crystal	space group	system	theory	remark	result
Y4Ga2O	P21/m	(10-1) surface	the study of a molecule's splitting in DFT (r2SCAN, on a path from the gas that only a learned potential relaxed)	on (10−1)	dissociative adsorption barrier of gas-phase H2 (r2SCAN) 0 eV
ScRe2O6 (11-1) surface	P2_1/c, #14	-	the study of a molecule's splitting in DFT (r2SCAN, on a path from the gas that only a learned potential relaxed)	on (11−1)	dissociative adsorption barrier of gas-phase H2 (r2SCAN) 0 eV
CuIn3Sb2Te2 (001) surface	P-4m2, #115	-	r²SCAN	on (001), nearest to Cu and Te	dissociative adsorption barrier of gas-phase H2 (r2SCAN) 1.805 eV; E_FS(H2 dissociation, adjacent fragments, r²SCAN) 1.74 eV; E_TS for H2 dissociation in r2SCAN 1.81 eV
Mg2AgAl	Cmcm	(001) surface	r²SCAN	on (001), nearest to Ag and Mg	dissociative adsorption barrier of gas-phase H2 (r2SCAN) 0.697 eV; E_TS for H2 dissociation in r2SCAN 0.70 eV
EuAuHg2 (010) surface	Cmcm, #63	-	r²SCAN	on (010), next to Au and Eu	dissociative adsorption barrier of gas-phase H2 (r2SCAN) 0.762 eV; E_FS(H2 dissociation, adjacent fragments, r²SCAN) 0.52 eV; E_TS for H2 dissociation in r2SCAN 0.76 eV
Mg4Cu (110) surface	I4/m, #87	-	r²SCAN	on (110), next to Mg	dissociative adsorption barrier of gas-phase H2 (r2SCAN) 0.91 eV; E_FS(H2 dissociation, adjacent fragments, r²SCAN) -0.27 eV; E_TS for H2 dissociation in r2SCAN 0.91 eV
YbMg2Bi2	P-3m1	(10-11) surface	r²SCAN	on (10−11), next to Bi and Mg	dissociative adsorption barrier of gas-phase H2 (r2SCAN) 1.401 eV; energy barrier for H2 dissociation from the molecularly adsorbed state (r²SCAN) 1.53 eV; E_TS for H2 dissociation in r2SCAN 1.40 eV; E_FS(H2 dissociation, adjacent fragments, r²SCAN) 1.39 eV
Zr4BN (101) surface	Imma, #74	-	the study of a molecule's splitting in DFT (r2SCAN, on a path from the gas that only a learned potential relaxed)	on (101)	dissociative adsorption barrier of gas-phase H2 (r2SCAN) 0 eV